First-principles data

gaseous InBr, name: indium monobromide by ωB97M-V//ωB97X-D3(BJ) → Br(4p) character of the hole left by vertical ionisation 48 %, In(5s) character of the hole left by vertical ionisation 37 %, In(5p) character of the hole left by vertical ionisation 12 %, root-mean-square orbital radius r_rms of the electron removed by vertical ionization 2.1 angstrom
gaseous GaFBr2, name: dibromofluorogallium by ωB97M-V//ωB97X-D3(BJ) → Br(4p) character of the hole left by vertical ionisation 99 %, root-mean-square orbital radius r_rms of the electron removed by vertical ionization 2.3 angstrom